DFT results

Q: What does TASK on r²SCAN+rVV10 geometries give for a polar o-phase (Pca21) Hf0.5Zr0.5O2 (111) layer between two grounded Ir (111) contacts (10 cation planes thick, ordered alloy, fcc Ir strained to fit the film, abrupt single-domain model, polarization counted from cubic fluorite) (remark: the same calculation in HSE06 missed its lab check)?
A: The Φn (P pointing away from the interface) is 2.58 eV, the electron SBH at the interface on the head side of the polarization vector is 2.73 eV, the hole barrier height for polarization directed away from the interface is 2.73 eV and the hole barrier Φh at the interface with positive bound polarization charge is 2.58 eV.

Q: What does PBEsol with a finer k-mesh on r²SCAN+rVV10 geometries give for a shorted capacitor of polar (Pca21) ZrO2 (001) between W(110) electrodes (8 cation planes thick, bcc W strained to fit the film, abrupt single-domain model, polarization counted from cubic fluorite, with 1 O added for each outermost cation at its top interface, polarized away from the top interface) (remark: the same calculation in HSE06 missed its lab check)?
A: The Φn (P pointing away from the interface) is 1.59 eV, the electron SBH at the interface on the head side of the polarization vector is 1.68 eV, the hole barrier height for polarization directed away from the interface is 2.25 eV and the hole barrier Φh at the interface with positive bound polarization charge is 2.17 eV.